Computed values

Crystal & Space group & Functional & Shear modulus [GPa] & Young's modulus [GPa] & Poisson ratio & Density [g/cm³] & Hydrostatic bulk modulus [GPa] & Universal anisotropy index \\
\hline
LaS4Sr2Y & P2/m & r2SCAN+rVV10 & 44.4 & 111 & 0.25 & 4.45 & 72.6 & 1.2 \\
Pd2SrZr & P4/mmm & r2SCAN & 30.6 & 81.2 & 0.33 & 7.36 & 78.0 & 0.41 \\
CrS6Ti3 & R-3 & r2SCAN & 54.6 & 128 & 0.17 & 3.64 & 63.0 & 0.19 \\
IrMgRuV & F-43m & r2SCAN & 119 & 304 & 0.28 & 11.1 & 226 & 0.02 \\